Simulation summary

Within PET-MAD-S 1.6 (machine-learned potential), TlAlPo2 (I4/mcm) (+4.5% biaxial strain in the (001) plane) is found to have a volume of 37.0 Å³ per atom.
MoSi2 (P4/mmm) (on the lattice of FeSi2) was studied in PBEsol+SOC, where its density of states within about 0.2 eV of the Fermi level equals 0.650 states/eV per atom.
Within PET-MAD-S 1.6 (machine-learned potential), ordered Sn₀.₂Si₀.₈ (I4̄m2) ((001) biaxial strain, ε = +2%) is found to have a volume of 23.3 Å³ per atom.
La4Pb3 (R-3) was studied in r2SCAN (remark: doubtful), where its density of states within about 0.4 eV of the Fermi level equals 0.420 states/eV per atom.
NiPd₃Au₂Sn₈ (Pm) was studied in PET-OMat-S (machine-learned potential), where its lowest optical phonon at the zone centre (negative if imaginary) equals 38.80 cm⁻¹.
CrSnS₂ (R3̄m) (uud state) was studied in HSE06, where its density of states within about 0.4 eV of the Fermi level equals 0.184 states/eV per atom, its spin polarisation near the Fermi level equals 11.15 %, its largest spin moment on one atom equals 2.733 μB and its energy relative to the parallel start equals -1.944 meV per Cr atom.
Within LDA (VWN), CaNiGa₆ (P4/mmm) is found to have a density of states within about 0.2 eV of the Fermi level of 0.285 states/eV per atom.
Within PET-OMat-S (machine-learned potential), Cd₂Hf₃O₈ (C2/m) is found to have a shear modulus (Hill average) of 35.40 GPa, a Young's modulus (Hill average) of 96.28 GPa, a Poisson's ratio (Hill average) of 0.360, a longitudinal speed of sound in a polycrystal of 4.519 km/s, a transverse speed of sound in a polycrystal of 2.115 km/s and an elastic Debye temperature of 291.8 K.
Within PBEsol, Fe₂PtNi₉ (Cmmm) ([001] axis strained uniaxially by -1.5%) is found to have a net magnetic moment of 0.95 μB per atom.
Within HSE06, Ag₃LaGa₂O₆ (C2/m) ([100] axis strained uniaxially by +1%) is found to have a volume of 14.1 Å³ per atom.
Within PBEsol, Hf₄Nb₃C₆ (R3̄m) is found to have a formation energy of -0.47 eV per atom.
BaCo₃Cu₂ (P6/mmm) was studied in MACE-MPA-0 (machine-learned potential), where its lowest optical phonon at the zone centre (negative if imaginary) equals 25.60 cm⁻¹.
Gd₂CN₂O₂ (P3̄m1) ((0001) biaxial strain, ε = -0.75%) was studied in PBEsol+SOC, where its hole mass (harmonic mean over directions) equals 2.643 m_e, its largest spin moment on one atom equals 6.737 μB and its largest orbital moment on one atom, in size equals 0.015 μB.
Within PBEsol, stannite Cu₂CdSiTe₄ (I4̄2m) (under biaxial strain of -4.5% in the (100) plane, other dimensions fixed) is found to have an energy relative to the unstrained cell of 48.05 meV/atom and a mean in-plane stress, positive in tension of -6.854 GPa.
Within LDA, C₁₆H₈N₂ (P1̄) (external pressure of 2 GPa) is found to have a hole mass (harmonic mean over directions) of 2.302 m_e.
Within vdW-DF2, D024 TiPt3 (P63/mmc) is found to have a density of states within about 0.4 eV of the Fermi level of 0.618 states/eV per atom.
Within PBEsol, Na3LiAl4C4 (P-6m2) is found to have a volume of 14.8 Å³ per atom.
TaNi₄Al₅ (P4/mmm) (under biaxial strain of +1.5% in the (001) plane, other dimensions fixed) was studied in HSE06, where its computed band gap equals 0.00 eV.
Within r2SCAN+D3(BJ)-ATM, C₆H₁₂N₂O₈ (P1̄) (remark: doubtful) is found to have a mean electron effective mass of 5.91 electron masses.
Within PBEsol, Sr₃NbN₃ (Cmcm) is found to have a shear modulus (Hill average) of 38.15 GPa, a Young's modulus (Hill average) of 97.55 GPa, a Poisson's ratio (Hill average) of 0.279, a longitudinal speed of sound in a polycrystal of 5.085 km/s and a transverse speed of sound in a polycrystal of 2.817 km/s.
CsRbIrCl₄Br₂ (I4̄m2) was studied in optB88-vdW (remark: doubtful: the smearing may have much effect on the result), where its density of states within about 0.2 eV of the Fermi level equals 1.149 states/eV per atom and its largest spin moment on one atom equals 0.000 μB.
Within r2SCAN+D3(BJ)+SOC, Mo₂ReS₃Se₃ (Cm) is found to have a density of states within about 0.2 eV of the Fermi level of 0.419 states/eV per atom.
W2Hf2C3 (C2/m) was studied in mBEEF, where its density of states within about 0.2 eV of the Fermi level equals 0.394 states/eV per atom.
Within r2SCAN+rVV10, Mg₂AlBiO₆ (R3) ((0001) biaxial strain, ε = -0.8%) is found to have a computed smallest direct gap of 2.400 eV.